Computed values

With r2SCAN+D4, we obtain for C6H4N2O (space group P2_1/c) (remark: doubtful) a directionally averaged hole effective mass (harmonic mean) of 3.767 m0.